Within HSE06, a SiTaTi(101) slab (space group P4/nmm, #129) (9.6 Å thick layer) is found to have an electron work function of 3.30 eV. a BaMnP$_2$Se$_8$(10$\bar{1}$0) slab (space group P$\bar{3}$, #147) (5.3 Å thick layer) was studied in EV93 (remark: doubtful), where its net spin moment equals 0.33 μB/atom. AgC$_2$Rb (space group P4/mmm, #123) was studied in PET-OMat-S (machine-learned potential), where its E$_{form}$ equals 0.30 eV/atom. Within LDA, neutral C at an interstitial site (C$_\text{i}$) in Ba$_3$BiO$_9$Rh$_2$ (space group P$\bar{3}$m1, #164) (30-atom supercell) is found to have a total spin magnetic moment of the cell of 2 μB and a largest on-site spin moment of 0.629 μB. Zr substituting for Ca in CaAl2O4 (space group P21/m) (1 in 4) was studied in PET-OMat-S (machine-learned potential), where its substitution energy E$_{sub}$ equals 3.55 eV. Within r2SCAN, O-site N (NO) (site 3 of 4) in O$_7$ScTi$_2$Y (space group C2, #5) (doped with 4.76% nitrogen) is found to have a calculated largest spacing between adjacent energy levels near the Fermi level of 2.040 eV and a calculated energy of the lowest unoccupied state relative to the highest occupied state of 1.153 eV. an Al$_2$CuNi$_3$(101) slab (space group P4/mmm, #123) (8.2 Å thick layer) was studied in LDA, where its surface formation energy equals 2.87 J/m². Within LDA, a neutral Al vacancy (4-fold site) in GaAlS3 (space group P1) (30-atom cell, from the pure elements) (remark: doubtful: it includes the strain energy of another functional's geometry) is found to have a formation enthalpy of 4.90 eV.